Computed values

Crystal, Space group, System, Theory, Remark, Result
Ir2Ti3Si3, "Cmcm, orthorhombic", "Ag(Ir), substituted fraction x = 1/12", DFT-HSE06, -, density of states within about 0.4 eV of the Fermi energy 0.445 states/eV per atom
Sn2Ag2Si3GeTe8, "C2/m, monoclinic", -, DFT-r2SCAN, -, V/N 26 Å3/atom
Ti2C, "I41/amd, tetragonal", "Ru(Ti), substituted fraction x = 1/16", SevenNet-0 (machine-learned potential), -, substitution energy 0.6 eV
Sc4SiSe3, "I4/mmm, tetragonal", "(100) face, 10.8 Å thick film", DFT-r2SCAN, -, density of states within about 0.2 eV of the Fermi energy 0.384 states/eV per atom
NiHf2Si2, "C2/m, monoclinic", "(010) face, 5.8 Å thick film", DFT-r2SCAN, -, electron work function 4.3 eV
BiIn2SbTe6, Pm, "sheet, 2 layers", rev-vdW-DF2, doubtful, E_vac − E_CBM 4.9 eV
BaAu2Ga2, I4/mmm, "neutral Ga-on-Au antisite, 25-atom cell, from the pure elements", MACE-MPA-0 (machine-learned potential), -, E_form 0.1 eV
SnRh2, "Pnma, orthorhombic", -, SCAN, doubtful: it includes the strain energy of another functional's geometry, formation energy from the elements -0.4 eV/atom